NiLuRbO$_3$ (space group Cmcm); r²SCAN+U; conduction-band density-of-states effective mass 7.5 mₑ; effective density of states in the conduction band at 300 K 5.2e+20 per cm³; energy separation to the next conduction band of the same spin 0.00 eV; effective mass of holes 3.1 mₑ; hole density-of-states effective mass 3.4 mₑ; valence band effective density of states N$_v$ at 300 K 1.6e+20 per cm³
CeAg2Sc2S6 (space group C2/m); r2SCAN; Ag 4d orbital occupancy per atom 9.8; occupied Ag 4d band center relative to the valence band maximum -3.20 eV; Ce 5d orbital occupancy per atom 2.2; Ce 4f orbital occupancy per atom 1.0; occupied Ce 4f band center relative to the valence band maximum -1.05 eV; Sc 3d orbital occupancy per atom 1.6
In$_3$TmSm$_2$Te$_6$ (space group C2/m); HSE06 (remark: 4f levels left out); theoretical energy gap 0.1 eV
AlFe$_2$Zr$_2$ (space group Cmmm); r2SCAN; bulk resistivity times mean free path along the axis where the product is largest 28.3 ×10⁻¹⁶ Ω m²; spin polarization of the current 26 %
Ag$_5$TbBa$_2$S$_6$ (space group C2/m); r2SCAN; b-axis hole effective mass 0.60 mₑ; hole effective mass m$_h$* at 23° to the [10$\bar{1}$] axis 1.4 mₑ; hole effective mass m$_h$* at 11° to the [101] axis 2.5 mₑ
Mg2Rh5GeB2 (space group P4/mbm); r2SCAN; B 2p orbital occupancy per atom 2.5; centre of gravity of the occupied B 2p states with respect to the Fermi energy -4.83 eV
IrSc$_2$YO$_8$ (space group Cmmm); r2SCAN; electric field gradient V$_{zz}$ at Y -16.2 ×10²¹ V/m²; yttrium electric field gradient (EFG) asymmetry parameter 0.81; electric field gradient V$_{zz}$ at Sc -2.12 ×10²¹ V/m²; scandium electric field gradient (EFG) asymmetry parameter 0.33; abs(C$_Q$) for Sc 11.3 MHz; highest nuclear quadrupole resonance frequency of scandium 2.39 MHz
Zr$_5$HfN$_3$ (space group Cmmm); HSE06; theoretical energy gap 0.0 eV
ZnF$_6$ (space group P$\bar{1}$); HSE06; theoretical direct gap E$_g$^dir 3.70 eV; theoretical band-gap energy (incl. SOC) 3.70 eV
Ti3Ni7As4 (space group C2/m); r2SCAN; single-crystal elastic constant C11 286 GPa; single-crystal elastic constant C12 132 GPa; single-crystal elastic constant C13 123 GPa; single-crystal elastic constant C22 278 GPa; single-crystal elastic constant C23 144 GPa; single-crystal elastic constant C33 279 GPa
Ta$_2$Sr$_3$O$_2$N$_4$ (space group I4/mmm); r2SCAN; average QTAIM atomic volume of Sr 16.8 Å3; average QTAIM atomic volume of Ta 11.4 Å3; average QTAIM atomic volume of O 17.1 Å3; average QTAIM atomic volume of N 15.0 Å3
AuNaH$_2$ (space group R$\bar{3}$m); r2SCAN; electron effective mass in the ab plane 0.21 mₑ; electron effective mass along the c axis 1.0 mₑ
AuCsSiH$_6$ (space group P1); r2SCAN; closest Si–H contact distance 1.47 Å; closest Au–H contact distance 1.64 Å; closest Cs–H contact distance 2.88 Å
C3H7ClFN (space group P21/c); r²SCAN+rVV10; electron mass in a direction 16° away from the perpendicular to the b–c plane 1.0 mₑ; m$_e$* at 16° from c 1.3 mₑ; m$_e$*[010] 4.1 mₑ
PdV$_3$ (space group Cmmm); r2SCAN; Im ε$_{inter}$ at ħω = 3 eV 23; Im ε$_{inter}$ at ħω = 5 eV 7.9
Al$_3$AuMg$_3$Si$_2$ (space group P$\bar{6}$2m); r2SCAN; electric field gradient V$_{zz}$ at Mg -0.47 ×10²¹ V/m²; magnesium electric field gradient (EFG) asymmetry parameter 0.43; abs(C$_Q$) for Mg 2.27 MHz; highest nuclear quadrupole resonance frequency of magnesium 0.660 MHz; electric field gradient V$_{zz}$ at Al 0.57 ×10²¹ V/m²; aluminum electric field gradient (EFG) asymmetry parameter 0.52
NpYLi$_2$Te$_4$ (space group P2/m); r²SCAN+rVV10; electric field gradient V$_{zz}$ at Y -0.49 ×10²¹ V/m²; yttrium electric field gradient (EFG) asymmetry parameter 0.05
ScCrAl5 (space group P4/mmm); r2SCAN; Sc 3d orbital occupancy per atom 2.1; centre of gravity of the occupied Sc 3d states with respect to the Fermi energy -2.16 eV; Cr 3d orbital occupancy per atom 5.3; centre of gravity of the occupied Cr 3d states with respect to the Fermi energy -2.18 eV; Al 3p orbital occupancy per atom 2.2; centre of gravity of the occupied Al 3p states with respect to the Fermi energy -3.39 eV
TaZrC (space group Pmmn); r2SCAN; volume 16 A^3/atom
Cs3Sm2BiTe6 (space group C2/m); r²SCAN+rVV10 shifted to the HSE06 gap; refractive index in the long-wavelength limit 2.66; electronic part of the relative permittivity (ε$_{el}$) 7.09; n(589 nm) 3.04; optical birefringence (λ → ∞) 0.175; birefringence at 589 nm 0.324; energy at which direct absorption first reaches 1 per micrometre 2.81 eV
CrVTi (space group Imma); r2SCAN (remark: metallic, and in good metals electrons carry most of the heat); K/μ 4.43; longitudinal sound velocity v$_L$ 6.30 km s⁻¹; transverse speed of sound 2.62 km s⁻¹; average elastic wave velocity v$_m$ 2.97 km s⁻¹; Debye temp. 367 K; minimum phonon thermal conductivity 1.1 W/mK
SnAu$_{14}$Mg (space group Amm2); r2SCAN; bulk resistivity times mean free path along the axis where the product is largest 14.7 ×10⁻¹⁶ Ω m²
AuMn$_2$ (space group I4/mmm); r2SCAN; d ln μ/d ln V of the magnetic moment μ 0.50; K 111 GPa
C$_8$H$_{12}$Ag$_2$FeN$_4$O$_2$S$_2$ (space group P2$_1$/c); r²SCAN+rVV10; volume 12 A^3/atom